## NaHfReH6 [F-43m, no. 216]
r2SCAN+rVV10 results
density ρ: 8.68 g/cm^3
ΔE vs. competing phases: 12 meV atom⁻¹
E_coh per atom: 3.66 eV/atom

## ScGa3O6 [Pna21, no. 33]
r2SCAN results
density ρ: 5.41 g/cm^3
E_coh per atom: 5.47 eV/atom